Calculated properties

Compound  Case  Method  Remark  Result
a-HfO₂ (6.7 OH/nm²)  reaction [C4H7O2]* + Hf(NMe2)4 → NMe2* + [C4H7O2]Hf(NMe2)3* (Hf(NMe2)4 = tetrakis(dimethylamido)hafnium) at a full inhibitor layer of butanoic acid (bound by nPrCOOH + OH* → C4H7O2* + H2O; 5.0 per nm²), 1.19 nm² supercell, gas pressure 10 Pa  transition-state theory on ωB97M-V//r2SCAN+rVV10  not checked against measurements; from a constrained structure, not a true saddle; one patch of a glass that a learned potential made; with estimated vibrations  Arrhenius activation energy referenced to the adsorbed state at 250 °C 2.98 eV; common logarithm of the forward reaction rate coefficient (per second, from the adsorbed state) at 250 °C -21.2; log10 of the reaction probability per surface collision at 250 °C -33.6
bare W(110) surface  reaction AlEt3 → AlEt2* + Et* (AlEt3 = triethylaluminium) at a full inhibitor layer of aniline (bound by aniline → C6H6N* + ½ H2; 2.7 per nm²), less one molecule per cell,, 1.48 nm² supercell, gas pressure 10 Pa  transition-state theory on optB88-vdW//r2SCAN+rVV10  not checked against measurements; with estimated vibrations  Arrhenius activation energy referenced to the adsorbed state at 250 °C 0.38 eV; common logarithm of the forward reaction rate coefficient (per second, from the adsorbed state) at 250 °C 9.4; log10 kr (reverse reaction, kr in s⁻¹) at 250 °C 7.5; log₁₀ of the forward reaction rate per surface site (s⁻¹) at 250 °C, back reaction ignored 4.3
methylated amorphous SiO2 (a model of SiOCH), with 2.8 Si-CH3 and 1.4 OH per nm²  reaction O-H* + Ru(tmm)(CO)3 → O-Ru(CO)3(tmm·H)* (Ru(tmm)(CO)3 = tricarbonyl(trimethylenemethane)ruthenium) at a full inhibitor layer of (tert-butyl)(dimethylamino)dimethylsilane (bound by SiMe2(tBu)(NMe2) + H* → SiC6H15* + C2H7N; 0.7 per nm²), 1.45 nm² cell, gas at 10 Pa  transition-state theory on optB88-vdW//r2SCAN+rVV10  not checked against measurements; one patch of a glass that a learned potential made; the slab may have a lower form; with estimated vibrations  Arrhenius activation energy referenced to the adsorbed state at 250 °C 1.73 eV; common logarithm of the forward reaction rate coefficient (per second, from the adsorbed state) at 250 °C -3.6; log10 kr (reverse reaction, kr in s⁻¹) at 250 °C 4.8; log₁₀ of the forward reaction rate per surface site (s⁻¹) at 250 °C, back reaction ignored -10.6
TiN(111), with a full layer of O in the places of the next N, and H on one O in three, carrying the product of O-H* + MoCp2H2 → O-MoH(C5H5)2* + H2  reaction MoH(C5H5)2* + H2 → MoH2(C5H5)2* + H* (with that H on an atom that held the fragment), 0.93 nm² cell, gas at 10 Pa  transition-state theory on optB88-vdW//r2SCAN+rVV10  not checked against measurements; a structure isn't fully relaxed; the precursor's own reaction is doubtful; the reference surface relaxed to a lower form  Arrhenius activation energy referenced to the adsorbed state at 250 °C 1.01 eV; common logarithm of the forward reaction rate coefficient (per second, from the adsorbed state) at 250 °C 1.4; log10 of the reaction probability per surface collision at 250 °C -11.5